When CoLa2O6Zr (No. 123) is calculated with MACE-MPA-0 (machine-learned potential), the cell volume per atom is 13 Å^3/atom. We ran DFT-PBE on ordered Mg0.25Zn0.5Hg0.25Se (No. 25) ((001)-plane biaxial strain: -0.5%) (remark: without LO-TO splitting) and found that its highest Γ-point phonon frequency is 295 cm⁻¹.